DFT results

At the LAK on r2SCAN geometries level, an O atom (bonded to 2 In, 1 Ga and 1 Zn; 2.75 Å from the defect) at interstitial H (charge +1; as a hydroxyl; nearest metals Ga at 2.7 Å, In at 2.8 Å, In at 2.8 Å, In at 2.8 Å and Zn at 2.9 Å) in amorphous In-Ga-Zn oxide (In:Ga:Zn = 3:1:2) (remark: such values missed their lab check; a learned potential made the glass; includes a lasting rearrangement of the glass) shows a nuclear quadrupole coupling constant C_Q of ¹⁷O of 2.91 MHz.

At the PBE0-D3(BJ) level, gaseous [NbMe5]2 shows a closest Nb-C separation between the central atom and its ligands of 2.142 Å, a longest Nb-C bond length, centre to ligand of 2.163 Å, an intrinsic atomic orbital charge on the central Nb of 1.46 e, a Bader partial charge on the Nb centre of 2.15 e and a d(M···M), M = central atom of 5.711 Å.

At the rev-vdW-DF2 level, gaseous Cu4(C3H5O2)3(O2CCF3) (C3H5O2 has SMILES CCC(=O)[O-]) (from the crystal with space group P-1, 2 formula units per primitive cell, an ordered model of a disordered crystal) shows a total dipole moment of 3.77 D, a mean bond length ⟨d(Cu–O)⟩ of 1.858 Å and a mean bridged Cu-Cu distance of 2.638 Å.

According to B2GP-PLYP-D3(BJ)//ωB97X-D3(BJ), the polar dissociation of an isolated PHBr molecule to PBr⁺ and H⁻ by electron impact (remark: not checked against measurements) has a 0 K thermochemical threshold energy of 11.39 eV.